polar orthorhombic (Pca21) ZrO2 with Ga on 6.25% of the cation sites and compensating vacancies on 1.56% of the O sites (clamped to the polar phase's (001) plane at 0% biaxial strain, in its own lowest orientation, one quasi-random Zr30Ga2O63 cell) was studied in LDA (remark: not checked against measurements), where its theoretical band gap (counting any defect levels) equals 3.60 eV.
Within HSE06 on r2SCAN+rVV10 geometries, Pca2₁ HfO2 with Si on 3.12% and Sn on 3.12% of the cation sites (fully relaxed at zero stress, one Hf30SiSnO64 special quasirandom structure, uniform switching path that exchanges the polar and spacer layers) (remark: another path to the same state is lower) is found to have a theoretical band gap (at the transition state) of 6.16 eV.
Within HSE06 on r2SCAN+rVV10 geometries, polar o-Hf0.5Zr0.5O2 with 6.25% of the cations replaced by Er and 1.56% of the O sites left vacant as compensation (polar-phase (111) in-plane lattice, ε∥ = -2%, this phase in its lowest-energy epitaxial orientation, single quasirandom Hf15Zr15Er2O63 supercell) (remark: not checked against measurements; 4f levels left out) is found to have a theoretical band gap (counting any defect levels) of 4.87 eV.
Pca2₁ Hf0.5Zr0.5O2 with Al on 6.25% and Ta on 6.25% of the cation sites ((001) thin film under 0% biaxial strain, one quasirandom Hf14Zr14Al2Ta2O64 supercell) was studied in r²SCAN (remark: not checked against measurements), where its theoretical band gap (counting any defect levels) equals 4.22 eV.
Within r2SCAN+rVV10, (Mg, W) co-doped monoclinic ZrO2 (P21/c) with 6.25% Mg and 6.25% W on the cation sites (no applied stress, one SQS realization with cell contents Zr28Mg2W2O64) (remark: not checked against measurements) is found to have a theoretical band gap (counting any defect levels) of 2.91 eV.
Within HSE06 on r2SCAN+rVV10 geometries, monolayer GaSe-type InTe on a polar monolayer of α-In2Se3-type Ga2Se3 (√3×√3 on 2×2 cells, rotated by 30°, the polar layer strained to fit, the polar layer's dipole towards GaSe-type InTe, which lies on its fourfold side) (remark: not checked against measurements) is found to have a theoretical band gap of 1.53 eV.
Within r2SCAN+rVV10, antipolar orthorhombic (Pbca) ZrO2 with La on 6.25% of the cation sites and Nb on 6.25% of the cation sites (clamped to the polar phase's (001) plane at 0% biaxial strain, in its own lowest orientation, one quasi-random Zr28La2Nb2O64 cell) (remark: not checked against measurements) is found to have a theoretical band gap (counting any defect levels) of 3.50 eV.
perovskite-type BaZrO3 co-doped on the Zr sublattice with 1 Sc and 1 Nb per 8 formula units (most stable configuration found, cell and ions fully relaxed, C2/m symmetry) was studied in HSE06 on r2SCAN+rVV10 geometries (remark: not checked against measurements; its symmetry isn't settled), where its theoretical band gap equals 4.00 eV.
wurtzite-type AlN with strontium substituted on 8.33% and zirconium on 8.33% of the cation sites (fully relaxed, one Al40Sr4Zr4N48 SQS, uniform switching through the layered hexagonal (P6_3/mmc) structure) was studied in HSE06 on r2SCAN+rVV10 geometries, where its theoretical band gap (at the transition state) equals 2.99 eV.
wurtzite AlN with Mg on 25% of the cation sites and Hf on 25% of the cation sites, with the dopants filling adjacent basal planes in turn (stress-free, Al24Mg12Hf12N48 cell, lowest unconstrained path found for polarization reversal in 48 formula units) was studied in HSE06 on r2SCAN+rVV10 geometries, where its theoretical band gap (at the transition state) equals 3.52 eV.
ZrO2 + 9.38 at.% Sc + 9.38 at.% V (cation basis), orthorhombic Pbca, antipolar (no applied stress, one SQS realization with cell contents Zr26Sc3V3O64) was studied in HSE06 on r2SCAN+rVV10 geometries (remark: not checked against measurements), where its theoretical band gap (counting any defect levels) equals 3.18 eV.
Within HSE06 on r2SCAN+rVV10 geometries, polar orthorhombic (Pca21) Hf0.5Zr0.5O2 with N on 3.12% of the anion sites and F on 3.12% of the anion sites (stress-free, one quasi-random Hf16Zr16O60N2F2 cell) (remark: not checked against measurements) is found to have a theoretical band gap (counting any defect levels) of 5.30 eV.
Within HSE06 on r2SCAN+rVV10 geometries, polar o-HfO2 with 6.25% of the cations replaced by Y and 1.56% of the O sites left vacant as compensation ((111) epitaxial film, biaxial strain of +1%, alloy modelled by one Hf30Y2O63 SQS, spatially uniform switching via a tetragonal structure) (remark: the tetragonal structure is distorted) is found to have a theoretical band gap (at the transition state) of 5.47 eV.
polar o-Hf0.75Zr0.25O2 with 6.25% of the cations replaced by Al and 1.56% of the O sites left vacant as compensation (cell relaxed to zero stress, single Hf23Zr7Al2O63 SQS, all units switched together via the tetragonal structure) was studied in HSE06 on r2SCAN+rVV10 geometries (remark: the tetragonal structure is distorted), where its theoretical band gap (at the transition state) equals 5.29 eV.
Within HSE06 on r2SCAN+rVV10 geometries, antipolar orthorhombic (Pbca) ZrO2 with Al on 12.5% of the cation sites and compensating vacancies on 3.12% of the O sites, with the dopants filling adjacent cation planes in turn, normal to the polar phase's a axis (fully relaxed Zr28Al4O62 supercell) (remark: not checked against measurements) is found to have a theoretical band gap (counting any defect levels) of 5.10 eV.
Within HSE06 on r2SCAN+rVV10 geometries, rock salt ZnO with Li on 16.7% of the cation sites and Ga on 16.7% of the cation sites (stress-free, one quasi-random Zn32Li8Ga8O48 cell) (remark: this method missed its lab check) is found to have a theoretical band gap (counting any defect levels) of 3.09 eV.
La- and H-doped o-HfO2 (Pca2₁), La on 3.12% of cation sites and H on 1.56% of anion sites (0 GPa, one Hf31LaO63H quasirandom supercell, lowest of the unconstrained ferroelectric switching paths found, 32 formula units) was studied in HSE06 on r2SCAN+rVV10 geometries, where its theoretical band gap (at the transition state) equals 5.81 eV.
an anatase TiO2 supercell of 16 formula units containing 3 substitutional B (Ti site) and 1 interstitial B (lowest-energy configuration found, zero stress, space group P1) was studied in PBEsol (remark: not checked against measurements), where its theoretical band gap equals 2.72 eV.
wurtzite AlN with Ca on 8.33% of the cation sites and Ti on 8.33% of the cation sites ((0001) film at -2% biaxial strain, one quasi-random Al40Ca4Ti4N48 cell, uniform polarization reversal through the layered hexagonal structure) was studied in HSE06 on r2SCAN+rVV10 geometries, where its theoretical band gap (at the transition state) equals 2.26 eV.
Within HSE06 on r2SCAN+rVV10 geometries, Pca2₁ ZrO2 with Ba on 3.12% and W on 3.12% of the cation sites (cell relaxed to zero stress, single Zr30BaWO64 SQS, all units switched together via the tetragonal structure) is found to have a theoretical band gap (at the transition state) of 4.17 eV.
Within HSE06 on r2SCAN+rVV10 geometries, a monolayer of Al2Se2Te adopting the α-In2Se3 structure, layer sequence Se–Al–Te–Al–Se from top to bottom (polar initial geometry, 4-coordinated metal lower and 6-coordinated metal upper, then relaxed) (remark: not checked against measurements; another form is lower than the polar one) is found to have a theoretical band gap of 1.09 eV.
(Y, W) co-doped monoclinic ZrO2 (P21/c) with 6.25% Y and 3.12% W on the cation sites (no applied stress, one SQS realization with cell contents Zr29Y2WO64) was studied in HSE06 on r2SCAN+rVV10 geometries (remark: not checked against measurements), where its theoretical band gap (counting any defect levels) equals 3.95 eV.
Within HSE06 on r2SCAN+rVV10 geometries, Pca2₁ ZrO2 with Ge on 3.12% and Ti on 3.12% of the cation sites (fully relaxed at zero stress, one Zr30GeTiO64 special quasirandom structure, uniform switching path that exchanges the polar and spacer layers) is found to have a theoretical band gap (at the transition state) of 4.95 eV.
Pca2₁ HfO2 with Al on 3.12% and P on 3.12% of the cation sites (0 GPa, one Hf30AlPO64 quasirandom supercell, lowest of the unconstrained ferroelectric switching paths found, 32 formula units) was studied in HSE06 on r2SCAN+rVV10 geometries (remark: a more distorted form of the stress-free polar phase is lower), where its theoretical band gap (at the transition state) equals 6.08 eV.